Simulation summary

DFT-LDA run on CdClI in P2_1/m, +3.6% [001] uniaxial strain finished: effective mass of electrons = 0.29 m₀
MACE-MPA-0+D3(BJ) (machine-learned potential) run on Cd3Zn3S4Se2 in C2/m finished: Hill shear modulus = 27.81 GPa, E_Hill = 74.17 GPa, Hill-averaged Poisson ratio = 0.334, v_L (polycrystal) = 4.301 km/s, polycrystalline shear wave velocity = 2.150 km/s, Debye temperature from elastic constants = 269.8 K
r2SCAN meta-GGA run on KUF6 (potassium uranium fluoride) in R-3 (remark: doubtful) finished: Hill shear modulus = 10.13 GPa, E_Hill = 25.67 GPa, C11 = 43.37 GPa, C12 = 15.15 GPa, C13 = 3.88 GPa, C33 = 35.56 GPa
HSE06 hybrid DFT run on CsRb2ReO4 (cesium rubidium rhenium oxide) in P-42_1m finished: theoretical band gap = 3.33 eV
PET-MAD-S 1.6 (machine-learned potential) run on SnZnSSe in R3m (remark: doubtful: the cell is unstable against strain in DFT) finished: C11 = 65.37 GPa, C12 = 34.71 GPa, C13 = 26.20 GPa, C33 = 53.89 GPa, C44 = -23.55 GPa
HSE12s run on intermetallic CeZnCd in P-62m (remark: doubtful) finished: magnetic moment = 0.44 μB per atom
DFT-LDA run on intermetallic CrAuPd6 in P4/mmm (remark: not the ground state) finished: magnetic moment = 0.29 μB per atom
DFT (PBEsol) run on NaCl (sodium chloride) in R3m finished: hole effective mass (harmonic mean over directions) = 2.132 m₀, Hill shear modulus = 2.26 GPa, E_Hill = 6.51 GPa, C11 = 22.95 GPa, C12 = 18.26 GPa; vs lab value: NaCl (Fm-3m): shear modulus = 14.71 GPa (300 K, isotropic average from single-crystal constants), Young's modulus = 41.07 GPa
DFT (PBEsol) run on HgCd2S2Se in R3m finished: ΔE_f = -0.46 eV/atom
r2SCAN meta-GGA run on Pt6FeCo5 in Immm finished: magnetic moment = 1.34 μB per atom
DFT (PBEsol) run on Ga5Sb2AsSe3 in Pmm2 finished: mean atomic volume = 26.5 Å3/atom
GW (G0W0@r2SCAN) run on Bi2Te3 in C2 finished: theoretical min. direct gap = 0.855 eV; vs lab value: Bi2Te3 (R-3m): smallest direct gap = 0.18 eV
r2SCAN meta-GGA run on Al2S3 (aluminum sulfide) in C2/c finished: mass per unit volume = 2.794 g/cm³, ⟨d_NN⟩ = 2.339 Å, lattice parameter a = 6.106 Å, b lattice parameter = 10.44 Å, lattice parameter c = 5.933 Å, interaxial angle β in the conventional cell = 109.2 deg; vs lab value: Al2S3 (wurtzite, P63mc): density = 2.55 g/cm³
DFT (PBEsol) run on IrNi5 in C2/m finished: lattice parameter a = 7.933 Å, b lattice parameter = 3.538 Å, lattice parameter c = 5.011 Å, mass per unit volume = 12.12 g/cm³, ⟨d_NN⟩ = 2.477 Å, interaxial angle β in the conventional cell = 108.8 deg
v2-sregTM run on YHfSb (yttrium hafnium antimonide) in P4/nmm finished: mean density of states in a window of roughly ±0.2 eV centred on E_F = 0.807 states/eV per atom
SCAN run on In2GaP3 in Immm (remark: doubtful: it includes the strain energy of another functional's geometry) finished: ΔE_f = 0.01 eV/atom
EAM (force field) run on intermetallic Zr7Ni6 in R-3m finished: C44 = 13.45 GPa, Hill-averaged Poisson ratio = 0.381, v_L (polycrystal) = 4.595 km/s, polycrystalline shear wave velocity = 2.017 km/s, Debye temperature from elastic constants = 268.3 K
r2SCAN meta-GGA run on intermetallic Y6Fe4AgAu in I4/mmm (remark: doubtful: it relaxed to a cell whose proportions differ from the given one's by over 8%) finished: mean atomic volume = 21.9 Å3/atom
DFT (PBE) run on V2NiB2 (vanadium nickel boride) in Pnnm finished: highest spin moment of any atom = 0.000 Bohr magnetons
MS-PBEl run on La2BiSbO4Te2 in Amm2 finished: mean atomic volume = 21.0 Å3/atom
DFT (PBEsol) run on Hf2TaB6 (hafnium tantalum boride) in P6/mmm finished: compression modulus = 283 GPa
DFT-LDA run on intermetallic RuMo3 in P2_1/m finished: mean density of states in a window of roughly ±0.2 eV centred on E_F = 0.967 states/eV per atom
r2SCAN meta-GGA run on ZrNbSi2Bi2 in P4mm, -1.2% [001] uniaxial strain finished: energy difference ΔE with respect to the unstrained lattice = 1.204 meV/atom, longitudinal stress in uniaxial tension (+) or compression (−) = -1.557 GPa
evGW0@r2SCAN run on HfSi5N8 in I-4, biaxially strained by +3% in the (001) plane finished: theoretical min. direct gap = 4.843 eV